Formula; Symmetry; Method; Result
monoclinic RbBeInCl4; P2_1/m; HSE06; "computed smallest valence-to-conduction band separation at the same k-point 4.90 eV; computed electronic band gap Eg with SOC included 4.67 eV"
trigonal BaLaCu2As2; P-3m1; r²SCAN; "reflectivity at 450 nm 38 %; reflectivity at 550 nm 43 %; reflectivity at 633 nm 48 %; reflectivity at 650 nm 47 %"
cubic ZrMoZn4; F-43m; r²SCAN; "CIE L* 77; redness (a*) 1; CIELAB b* 0.00; CIELAB chroma 1"
monoclinic C4H4CoN2O6V2; C2/c; r2SCAN+rVV10; "electric field gradient Vzz at Co -8.76 ×10²¹ V/m²; (Vxx − Vyy)/Vzz at the Co site 0.84; magnitude of e²qQ/h at the Co site 88.9 MHz; highest-frequency Co NQR line 17.6 MHz; electric field gradient Vzz at V -4.60 ×10²¹ V/m²; (Vxx − Vyy)/Vzz at the V site 0.37"
orthorhombic YTiFe11C; Imm2; r²SCAN; "dNN(Fe–C) 1.90 Å; dNN(Ti–Fe) 2.39 Å; shortest Fe–Fe bond length 2.43 Å; dNN(Y–C) 2.44 Å"
triclinic CaCr4(PO4)4; P1; r2SCAN+U shifted to the HSE06 gap; "n(0) 1.77; ε∞ 3.15; refractive index n (λ = 589 nm) 1.83; birefringence Δn at long wavelengths 0.041; Δn(589 nm) 0.074; direct absorption onset at α = 1 μm⁻¹ 2.77 eV"
rhombohedral CoHf3Se6; R-3; r²SCAN; "number of 3d electrons per cobalt atom in filled states 7.8; centre of gravity of the occupied Co 3d states with respect to the Fermi energy -2.15 eV; number of 5d electrons per hafnium atom in filled states 2.8; number of 4p electrons per selenium atom in filled states 4.5; centre of gravity of the occupied Se 4p states with respect to the Fermi energy -4.12 eV"
orthorhombic Rh2AgZn3; Cmmm; r²SCAN; "Rh 4d partial density of states at the Fermi level per eV per Rh atom 0.19; Ag 4d partial density of states at the Fermi level per eV per Ag atom 0.013; Zn 3d partial density of states at the Fermi level per eV per Zn atom 0.007"
rhombohedral CoPdO3; R-3; r2SCAN+U; "basal-plane hole effective mass 4.9 m0; hole effective mass along the c axis 14 m0"
orthorhombic YNi2Ge; Pnma; r²SCAN; "ε′(633 nm) -2.8; imaginary part of the dielectric function at 633 nm 23"
Sr2CdRuO6; C2/m; r²SCAN; "ρλ product along the least favorable axis 66.3 ×10⁻¹⁶ Ω m²; spin polarization of the current 100 %"
CaPd3P2; C2/m; r²SCAN; incompressibility 121 GPa
monoclinic C8H6FNO; P2_1; r2SCAN+rVV10 shifted to the HSE06 gap; "n(0) 1.75; ε∞ 3.08; refractive index n (λ = 589 nm) 1.80; birefringence Δn at long wavelengths 0.325; Δn(589 nm) 0.363; reciprocal dispersive power 21"
hexagonal Mg2Ni12Si7; P-6; r²SCAN; "dNN(Ni–Si) 2.21 Å; dNN(Mg–Si) 2.81 Å"
monoclinic Co2Rh2Ir3; C2/m; r²SCAN; Co spin moment magnitude (with SOC) 1.91 μB
FrCu3O2; P-3m1; r²SCAN; "computed smallest valence-to-conduction band separation at the same k-point 1.65 eV; computed electronic band gap Eg with SOC included 1.58 eV; computed SOC-corrected minimum direct gap 1.63 eV"
tetragonal TaNb2Ga2; P4/mbm; r²SCAN; "Ta 5d partial density of states at the Fermi level per eV per Ta atom 0.43; Nb 4d partial density of states at the Fermi level per eV per Nb atom 0.54; Ga 4s partial density of states at the Fermi level per eV per Ga atom 0.004; Ga 4p partial density of states at the Fermi level per eV per Ga atom 0.076"
La2CuAl6Si4; R-3m; r²SCAN; "dNN(Cu–Al) 2.47 Å; dNN(Al–Si) 2.50 Å; dNN(La–Si) 3.07 Å"
tetragonal BaCuBi2; P4/nmm; r2SCAN+rVV10; "dNN(Cu–Bi) 2.70 Å; shortest Bi–Bi bond length 3.28 Å; dNN(Ba–Bi) 3.55 Å"
triclinic LaAu6Al3; P1; r²SCAN; electronic DOS at the Fermi energy 0.30 per eV per atom
tetragonal Cs3MnF7; P4/mbm; r2SCAN+U; average manganese spin moment with its induced spin polarisation included 3 μB
GdZn3N3; P63/mmc; r2SCAN shifted to the HSE06 gap; "n(0) 2.61; ε∞ 6.79; refractive index n (λ = 589 nm) 2.81; birefringence Δn at long wavelengths 0.039; Δn(589 nm) 0.072; direct absorption onset at α = 1 μm⁻¹ 1.83 eV"
B2 IrAl; Pm-3m; r²SCAN; "ε′(633 nm) 1.8; imaginary part of the dielectric function at 633 nm 15"
trigonal BaMnPuO6; P-31c; r²SCAN; heat of formation -2.61 eV atom⁻¹